orthorhombic Nb2CN (Amm2) / DFT (LDA) (remark: doubtful: it includes the strain energy of another functional's geometry) / energy of formation: -1.0 eV per atom
monoclinic BaPbHfZrO6 (Cm) / MACE-MPA-0+D3(BJ) (machine-learned potential) / energy of formation: -3.1 eV per atom
cubic HgRhNiIn (F-43m) / DFT-r2SCAN / energy of formation: -0.1 eV per atom
cubic ordered Hf0.25Zr0.75Zn (Im-3m) / DFT-HSE06 / energy of formation: -0.3 eV per atom
rhombohedral HgPb3Se3Te (R3m) / DFT-PBEsol / energy of formation: -0.3 eV per atom
tetragonal BeZnSnPbBi4 (I-4) / DFT-r2SCAN / energy of formation: 0.1 eV per atom
CuMgZnAlS4 (I-4) / DFT-PBEsol / energy of formation: -1.0 eV per atom
orthorhombic AgCuZn2 (Pmm2) / DFT-HSE06 (remark: doubtful: it includes the strain energy of another functional's geometry) / energy of formation: 0.0 eV per atom
Pb3SnS4 (R-3m) / BEEF-vdW / energy of formation: -0.6 eV per atom
orthorhombic SrSe4 (Cmmm) / DFT (LDA) / energy of formation: -0.7 eV per atom
tetragonal TaNi2Si2 (I4/mmm) / RPA@r2SCAN / energy of formation: -0.4 eV per atom
tetragonal BaIr2P2 (I4/mmm) / rev-vdW-DF2 / energy of formation: -0.9 eV per atom